Computed values

restructured fluorinated (-111)-oriented monoclinic HfO2 surface with F, after exchanging 4.6 × 10¹⁴ O atoms/cm² for 2 F apiece, simulation cell with a 1.31 nm² cross-section parallel to the surface by r2SCAN+rVV10 (remark: a rebuilt layer, which a real surface needn't reach) → q_F from Bader charge analysis, averaged over added F with 2 Hf in the first coordination shell -0.74 e, average F–Hf distance for added F with 2 bonded Hf neighbours 2.107 Å
gas-phase reaction TaCl4(NEtMe) → TaHCl4 + MeN=CHMe by transition-state theory on CCSD(T)//PBE0-D3(BJ) (remark: not checked against measurements; the saddle lies below the separated products) → log10 k_uni (s⁻¹) in the high-pressure limit at 200 °C -5.1, log10 k_uni (s⁻¹) in the high-pressure limit at 300 °C -2.0, log10 k_uni (s⁻¹) in the high-pressure limit at 400 °C 0.3
the reaction BHOC(CF3)(CHC(CF3)(O))* → BOC(CF3)(CHC(CF3)(O))* + H* on Ir(211) by harmonic transition-state theory on optB88-vdW//rev-vdW-DF2 (remark: the same calculation in rev-vdW-DF2 missed its lab check on barriers) → log₁₀ of the forward rate constant kf (s⁻¹) at 200 °C 8.0, log₁₀ of the forward rate constant kf (s⁻¹) at 300 °C 9.0, log₁₀ of the forward rate constant kf (s⁻¹) at 400 °C 9.7, log₁₀(k_−1/s⁻¹), reverse step, per site with θ = 1 for each reacting adsorbate, T = 300 °C -0.4
cleavage of the Si–Si bond in the Si cluster model Si(OH)3-SiH3 by aqueous HF2⁻, no further explicit waters, etchant at 1 mol/L, associative path by ωB97M-V/C-PCM//B3LYP-D4 (remark: this method missed its lab check; B3LYP-D4 and ωB97M-V disagree, so the saddle may be misplaced; with so few waters the separated reactants lie too high, so the etchant seems too reactive) → free energy of activation ΔG_act (25 °C, max. rise from reactants or any prior minimum) 37.6 kJ mol⁻¹, log10(k_Eyring/s⁻¹) per bond at 25 °C with 1 mol/L etchant 6.2
gas-phase reaction SiCl3(CH2CH2CH3) + Si(NH2)(OSiH3)3 → SiCl2(NH2)(CH2CH2CH3) + SiCl(OSiH3)3, second reactant: a molecular model of an amino group on oxide; surface modeled: silicon oxynitride by PBE0-D3(BJ)//ωB97X-D3(BJ) (remark: not checked against measurements) → 298 K enthalpy of the transition structure for elementary step 1 of 2 on the singlet PES relative to infinitely separated reactants 41.6 kJ mol⁻¹
copper in Fm-3m, #225, F–vacancy complex, exposed to F2 gas at 1 bar, equilibrium vacancy population, compound formation suppressed by RPBE on rescaled r2SCAN geometries (remark: not checked against measurements; it has a very soft mode at the vacancy, so its vibrations are rough; beyond the dilute limit, so only a formal value) → log₁₀ solubility of F (F/host atomic ratio) at 100 °C 4.6, log₁₀ solubility of F (F/host atomic ratio) at 400 °C 1.7, log₁₀ solubility of F (F/host atomic ratio) at 800 °C 0.5
the reaction MoO2I2* + B* → MoO2I* + BI* on Mo(110) by harmonic transition-state theory on optB88-vdW//rev-vdW-DF2 (remark: the same calculation in rev-vdW-DF2 missed its lab check on barriers; a bond is so stretched that an adsorbate may be little more than its pieces) → log₁₀(k_−1/s⁻¹), reverse step, per site with θ = 1 for each reacting adsorbate, T = 300 °C 8.4
Al(Me-amd)Cl adsorbed on Al/Sc-terminated Al3Sc(111), Me-amd: N,N'-dimethylacetamidinate by rev-vdW-DF2 → d_min(Al_ads-Al_surf) 2.72 Å, shortest adsorbate-to-substrate Al–Sc bond distance 2.99 Å, shortest adsorbate-to-substrate Cl–Sc bond distance 2.69 Å, d(Al–N) in the adsorbate 1.93 Å, length of the longest C-N bond within the adsorbed species 1.45 Å, d(Al–C) in the adsorbate 2.34 Å
AlN in the amorphous state, reaction Al-N + NH3 → Al-NH2 + H-N of one molecule with one Al-N bond, one reaction site selected for a low transition state, bond length 1.86 Å, 4 N on the attacked Al, 4 Al on the leaving N, angles to that bond at N of 86°, 107° and 162° by rev-vdW-DF2 on r2SCAN+rVV10 geometries (remark: not checked against measurements; a learned potential made the glass; other bonds change too; the search is unsure in glasses with a metal) → energy of the molecular precursor state relative to the gas-phase molecule plus the empty glass 0.04 eV
β-silicon carbide, Ga dopant on a Si site, -1 charge state, 1 × 10²⁰ defects per cm³, excluding phonon scattering by free carriers by r2SCAN + T-matrix and Boltzmann transport (remark: this method missed its lab check on dopants that give free carriers; the defect's scattering is probably a little low) → mean phonon-defect scattering rate at 2 THz (force-constant perturbation only) 0.0091 ns⁻¹, mean phonon-defect scattering rate at 3 THz (force-constant perturbation only) 0.047 ns⁻¹, mean phonon-defect scattering rate at 4 THz (force-constant perturbation only) 0.19 ns⁻¹, mean phonon-defect scattering rate at 6 THz (force-constant perturbation only) 2.4 ns⁻¹, mean phonon-defect scattering rate at 8 THz (force-constant perturbation only) 26 ns⁻¹, mean phonon-defect scattering rate at 12 THz (force-constant perturbation only) 29 ns⁻¹
the gas-phase dissociative ionization e⁻ + GeF2 → GeF⁺ + F + 2 e⁻ by CCSD(T)//ωB97X-D3(BJ) (remark: not checked against measurements) → thermochemical threshold at 0 K 13.16 eV
amorphous TiO2 with 4.1 OH/nm², reaction O-H* + TiCl4 → O-TiCl3* + HCl at a full inhibitor layer of acetic acid (bound by AcOH + OH* → C2H3O2* + H2O; 4.1 per nm²), less one molecule per cell,, 1.46 nm² supercell, gas pressure 10 Pa by transition-state theory on optB88-vdW//r2SCAN+rVV10 (remark: not checked against measurements; one patch of a glass that a learned potential made; with estimated vibrations) → log10 of the site-normalized net reaction rate in s⁻¹ at 150 °C, with competing channels neglected 4.3, log10 of the site-normalized net reaction rate in s⁻¹ at 250 °C, with competing channels neglected 4.1, log10 of the site-normalized net reaction rate in s⁻¹ at 350 °C, with competing channels neglected 3.7
the gas-phase ligand exchange Pt(CH3)3Cp + AlH3 → PtH(CH3)3 + AlH2Cp by r2SCAN-D4//ωB97X-D3(BJ) (remark: not checked against measurements; a species has a lower, rearranged form) → ΔrH(298 K) 69.9 kJ mol⁻¹
sapphire (alumina), As dopant on an Al site, most stable geometry for each charge state by DD-r2SCAN (remark: the supercell may bias an open shell's anisotropy; not checked against measurements) → lowest principal value of the defect elastic dipole, q = -1, Fermi energy at the valence-band maximum (expansion positive) 10.6 eV, intermediate principal double-force moment of the defect (elastic dipole, positive = expansive), charge -1, Fermi level at the top of the valence band 28.1 eV, most positive principal value of the elastic dipole tensor for charge state -1, Fermi level pinned at the VBM (positive for an expansive defect) 28.1 eV
the gas-phase reaction AlF3(OMe2) → AlF3 + Me2O by a collision-limit estimate on PBE0-D3(BJ) (remark: not checked against measurements) → upper-bound log10 k(p→∞) at 200 °C, with k in s⁻¹ 1.7, upper-bound log10 k(p→∞) at 300 °C, with k in s⁻¹ 4.5, upper-bound log10 k(p→∞) at 400 °C, with k in s⁻¹ 6.4
organosilicate glass (SiCOH) with two methyl groups to three Si (modelled as Si27C18O45H54), reaction Si-CH3 + NH3 → Si-NH2 + CH4 of one molecule with one Si-CH3 bond, at one 1.83 Å bond picked as typical, with the attacked Si bonded to 3 O and 1 C, and the leaving C to 3 H and 1 Si at angles of 108°, 111° and 113° to the bond by transition-state theory on r2SCAN+rVV10 (remark: not checked against measurements; the glass is a bond-switching model; no tunnelling or back reaction) → common logarithm of the preexponential factor A in s⁻¹ (T = 900 °C, zero-point contribution included) 12.6
bare Ru(0001) surface, reaction HfCl4 → HfCl3* + Cl* at a full inhibitor layer of acetic acid (bound by AcOH → C2H3O2* + ½ H2; 7.6 per nm²), cell footprint 1.57 nm² by r2SCAN+rVV10 (remark: not checked against measurements; the inhibitors move aside, over an unknown barrier) → transition-state energy relative to the separated reactants 1.37 eV, Ea from the adsorbed state 1.74 eV, shift of the transition-state energy by the inhibitor, inhibited less uninhibited surface, each at its best site 4.18 eV, reaction energy from the separated reactants to the adsorbed products 0.91 eV
isomerization of cyclic CCHCHCHCH(ads) to CHCHCHCHC(ads) over N/Ti-terminated TiN (100) by RPBE//rev-vdW-DF2 → energy barrier for the surface reaction from the adsorbed initial state 2.00 eV
Al(C2H5)F2 adsorbed on Al-terminated RuAl(100) by r2SCAN+rVV10//rev-vdW-DF2 (remark: the same calculation in rev-vdW-DF2 missed its lab check) → adsorption energy (negative values indicate binding) -2.81 eV, ΔEf [Al(s), CH4(g), HF(g), H2(g) reference] -3.93 eV
acetic acid adsorbed on bare β-Mo2N(001), coverage 0.69 per nm², intact by rev-vdW-DF2 (remark: the surface is metastable, as it has a lower form) → shortest C(adsorbate)-Mo(surface) bond length 2.28 Å
IGZO in P2/m, #10, Al dopant on a Zn site neighboring an interstitial F atom, Ga and Zn ordered in rows, charge 0, atom: F with 1 Al at 1.83 Å, 1 Ga at 1.90 Å, 1 Zn at 2.11 Å and 3 O at 2.28 to 2.33 Å, part of the defect by HSE06 ΔSCF on r2SCAN geometries (remark: such values missed their lab check, which had only other elements) → F 1s XPS chemical shift vs. F on the O site (q = +1) -0.63 eV
Si dangling bond (backed by two N and one O) with added H near the interface of SiO2 on Si3N4, 0.7 Å into the a-Si3N4 from interface 2 by HSE06 (remark: one site in one model; a lower structure may be missing; not checked against measurements) → passivation reaction energy referenced to H2 molecules, with the Fermi level at mid-gap of amorphous Si3N4 (negative = exothermic) -1.76 eV
homogeneous gas-phase protolytic reaction between IrF6 and HCl producing IrClF5 and HF by PBE0-D3(BJ)//ωB97X-D3(BJ) (remark: the same calculation in ωB97M-V missed its lab check on activation energies; one step's saddle wasn't found in DFT; strong spin-orbit coupling is left out) → transition-state enthalpy at 298 K (relative to the separated reactants, quartet path, step 2 of 2) 129.6 kJ/mol
clean Si(001)-2×1, strained by +3.0% in its plane, reaction 2 As (top layer) → As2(g) + a dimer vacancy (desorption of a group V dimer) at the two atoms of one dimer (bare As and bare As), 2.51 nm² cell by RPBE//r2SCAN+rVV10 (remark: not checked against measurements; no saddle was found) → Ea from the start of the path 3.99 eV, energetic span of the reaction path, desorption included (largest rise from any state to a later one) 4.18 eV